Cs2TiBr4Cl2 (space group I4/mmm); optB88-vdW; calculated bandgap: 1.34 eV
AgBa₂CoN (space group P4/mmm, No. 123); r²SCAN; calculated bandgap: 0.00 eV
AgNbO₄Rb₂ (space group I4̄, No. 82); sX-LDA; calculated bandgap: 3.70 eV
CaCuMg (space group P4/nmm, No. 129); r²SCAN+rVV10; calculated bandgap: 0.00 eV
As₂Ga₃In₃N₂P₂ (space group P1, No. 1); HSE; calculated bandgap: 0.00 eV
CdMg₂O₄Zn (space group P4̄m2, No. 115), +0.5% uniaxial strain along [001]; r²SCAN+D3(BJ)-ATM; calculated bandgap: 1.84 eV
CdGeNa₂Se₂Te₂ (space group C2, No. 5); LAK; calculated bandgap: 1.30 eV
Mg₃S₂Se (space group Immm, No. 71); HSE; calculated bandgap: 3.24 eV
Ca₃SeTe₂ (space group Immm, No. 71); HSE; calculated bandgap: 2.37 eV
ordered CdS₀.₁₂₅Se₀.₈₇₅ (space group P3m1, No. 156); DFT-LDA; calculated bandgap: 0.43 eV
Mg₂O₃Zn (space group P3m1, No. 156), at 6 GPa; r²SCAN; calculated bandgap: 2.64 eV
FrCsBr2Cl2 (space group P-1); HSE; calculated bandgap: 3.76 eV
Ag₂In₂SSeTe₂ (space group C2, No. 5); GW (G0W0 from HSE06); calculated bandgap: 1.24 eV
HfMn₃Ti₂V₆ (space group Immm, No. 71), -1.2% biaxial strain in the (001) plane; HSE; calculated bandgap: 0.00 eV
C₇Mo₂Si₂Ti₃ (space group R3m, No. 160), -2.25% biaxial strain in the (0001) plane, other dimensions held; HSE12; calculated bandgap: 0.00 eV
GeO₈Zr₃ (space group I4̄2m, No. 121); HSE; calculated bandgap: 5.72 eV
Cl₂PtS₂ (space group C2/m, No. 12), +0.8% uniaxial strain along [010]; HSE06+D3; calculated bandgap: 1.31 eV
AlBN₂ (space group P3m1, No. 156), at 5 GPa; DD-r²SCANH; calculated bandgap: 6.36 eV
AlBaCuSi₂ (space group I4̄m2, No. 119), +0.8% uniaxial strain along [001]; N12-SX; calculated bandgap: 0.00 eV
HfScAu8Zn2 (space group P-1); HSE; calculated bandgap: 0.00 eV
Hg₄Mg₂SSe₅ (space group Cm, No. 8), +1.5% biaxial strain in the (100) plane; HSE; calculated bandgap: 1.04 eV
Hf4CuZnN2 (space group P-6m2); MS-PBEl; calculated bandgap: 0.00 eV
Zr2VMo2 (space group R-3m); HSE; calculated bandgap: 0.00 eV
Ti2CuB2 (space group Cmmm); HISS+SOC; calculated bandgap: 0.00 eV